Computed values

O vacancy near the interface of SiO2 on Si3N4 (model 2), 2.2 Å from interface 1 in a-SiO2, coordinated by 2 Si | HSE (remark: one site in one model; this method missed its lab check) | transition level above valence band of amorphous SiO2 (0/-1) 6.85 eV | transition level below conduction band of amorphous SiO2 (0/-1) 0.62 eV
the reaction CH3CH(CH3)OH* → CH3CH(CH2)OH* + H* on Ir(111) precovered with 2.5 Me-amd per nm², 1.61 nm² cell, Me-amd: N,N'-dimethylacetamidinate | harmonic transition-state theory on RPBE//rev-vdW-DF2 (remark: any barrier to entering the layer is left out; may be too fast, as any rise to the separated fragments isn't counted) | log10 of the reaction probability per collision from the gas (300 °C, if the layer doesn't block it) -18.3
NiCl2(10-14) with one added NiCl2 unit, reaction Ni* + Cl* + HBr(g) → NiBr* + HCl(g) at the added Ni atom (originally bonded to 4 Cl), 1.44 nm² cell | r2SCAN+rVV10 (remark: not checked against measurements) | reaction energy of the ligand's uptake -0.19 eV
N diffusion along the coincidence interface of Ir(111) with N-terminated WC-type TaN(0001), matched at 16:13 surface cells, rotated by 13.9°, TaN strained by 2.7% and 2.7% | RPBE (remark: the same calculation in r2SCAN missed its lab check; an idealized interface; some host atoms leave their sites in the lowest form) | segregation energy from its most stable site in bulk Ir (negative if bound) -1.50 eV
(NH2 + H)/AlN(10-10) at full coverage (one NH2 atop each surface Al, one H atop each surface N), band of the rock of NH2 bonded to Al (the higher in wavenumber of 2 such; one mode per cell) at the reacting site after the step N-H* + Hf(NMe2)4 → N-Hf(NMe2)3* + HNMe2, computational cell 0.9 nm² in area | rev-vdW-DF2 (remark: not checked against measurements; the product may have lower forms) | infrared intensity (per cell, field normal to the surface) 3.7 km/mol
[Zr(C4H4O6)(OH)(H2O)4]⁺ cation in water, distorted pentagonal bipyramidal, singlet, ligand bound by 1 alcohol O and 1 carboxyl O, protonated at alcohol O and carboxyl O; ligand, in any protonation state: L-tartrate | B3LYP-D4/C-PCM with no outer waters | highest harmonic wavenumber 3831 cm-1
gas-phase reaction Hf(NEtMe)(OMe)3 → HfH(OMe)3 + MeN=CHMe | transition-state theory on ωB97M(2)//PBE0-D3(BJ) (remark: not checked against measurements; the saddle lies below the separated products) | log10 of the high-pressure rate constant in s⁻¹ (300 °C) -2.6 | log10 of the high-pressure rate constant in s⁻¹ (400 °C) -0.3
rutile tin dioxide in P42/mnm, Al incorporated on the Sn sublattice (Al_Sn), charge-neutral paramagnetic centers with 1 unpaired electron, N_def = 1×10^20 cm^-3 | PBEsol (partly with r2SCAN force constants) + T-matrix and Boltzmann transport (remark: the same calculation in r2SCAN missed its lab check; leaves out scattering by the defect's spin or reorientation; sensitive to a small gap between the defect's levels) | lattice thermal conductivity at 300 K (perpendicular to c) 23.9 W/(m K) | lattice thermal conductivity at 300 K (along c) 33.4 W/(m K)
non-crystalline In–Ga–Zn oxide with [In]:[Ga]:[Zn] = 4:1:1, O atom (bonded to 2 In and 1 Ga at 1.96 to 2.11 Å), defect-free, melt-quenched sample 6 | HSE06 on r2SCAN geometries (remark: such values missed their lab check; a learned potential made the glass) | quadrupole coupling C_Q of ¹⁷O 3.40 MHz
O3 adsorbed on bare WC(0001), ending in W, coverage 1.14 per nm², reacted: split into 3 × O (on W), 2 O-O bonds opened | r2SCAN+rVV10 | net Bader charge on the adsorbate's original atoms -3.40 e | work function change on adsorption 0.29 eV
reaction Ti(N(CH3)2)3(Cp)* → Ti(CH3NCH2)(N(CH3)2)2(Cp)* + H* on Si-terminated C54-TiSi2(111) precovered with 17.6 Ti per nm², slab area 1.82 × 10⁻¹⁴ cm² per cell | r2SCAN+rVV10//rev-vdW-DF2 (remark: the same calculation in rev-vdW-DF2 missed its lab check on clean surfaces' barriers; the program warned about an electronic state; an adsorbed state may be short-lived) | activation barrier from the adsorbed reactant 0.45 eV
beta-silicon nitride, Mg incorporated on the Si sublattice neighboring a Si antisite on the N site (Mg_Si–Si_N), 3-fold Si-coordinated N site, mean distance 1.74 Å, total magnetic moment 1 μB for q = -2 and 0 μB for q = -3 | HSE (remark: the pair isn't bound at some charges; such values missed their lab check) | emission width at 0 K (hole capture at charge -3) 0.57 eV
O interstitial near the amorphous HfO2/amorphous InGa3Zn2O8 interface, 0.1 Å deep in amorphous HfO2 measured from interface 2, +2 state with 1 Hf and 2 O neighbours, -2 state with 2 Hf and 1 In neighbours | HISS (remark: one site in one model; shallow levels aren't counted) | stable charge with the Fermi level at the VBM of amorphous InGa3Zn2O8 2 e | stable charge with the Fermi level at the CBM of amorphous InGa3Zn2O8 -2 e
solution-phase equilibrium [TiO(C3H4O4)(H2O)4]²⁺ ⇌ [TiO(C3H3O4)(H2O)3]⁺ + H⁺ + H2O (solvent: water), ligand, in any protonation state: malonate | PBE0-D3(BJ)/SMD//B3LYP-D4 with 12 explicit outer waters (remark: the same calculation in ωB97M-V/SMD missed its lab check; the method's mean absolute error on like measurements is 2.2 log units) | pKa at 25 °C -5.6
chd adsorbed on Ru(0001) precovered with 11.8 F per nm², 1.02 nm² cell, chd: 1,3-cyclohexadiene | r2SCAN+rVV10//rev-vdW-DF2 (remark: the same calculation in rev-vdW-DF2 missed its lab check on clean surfaces; includes a transfer of charge that depends on the cell, and is probably overstated; it binds differently on the clean surface) | change in adsorption energy from the clean surface (positive if weaker) 1.65 eV
the reaction Cu(hfac)(cod)* + O* → Cu(hfac)* + cyclo[CH(O)CH2CH2CHCHCH2CH2CH]* on Cu(111), cod: 1,5-cyclooctadiene, hfac: hexafluoroacetylacetonate | optB88-vdW//rev-vdW-DF2 (remark: the same calculation in rev-vdW-DF2 missed its lab check; the saddle is only one stage's, and another may be higher; the barrier may be far too high, as the path may not begin at the reactant's lowest pose; DFT didn't follow the whole path) | activation barrier from the separately adsorbed reactants 1.28 eV